- the gas-phase dissociative ionization e⁻ + La(tBu)Cl2 → LaCl2 + tBu⁺ + 2 e⁻: B2GP-PLYP-D3(BJ)//ωB97X-D3(BJ) (remark: not checked against measurements) 0 K thermochemical threshold energy 9.23 eV
- (10-14) MnCl2 surface, reaction Mn* + 2 Cl* + 2 CO(g) → Mn vacancy + MnCl2(CO)2(g) at a top Mn atom (originally bonded to 5 Cl), cell area 1.58 nm²: rev-vdW-DF2//r2SCAN+rVV10 (remark: not checked against measurements; another spin state is close in energy) overall reaction energy, normalised to the number of atoms removed 1.42 eV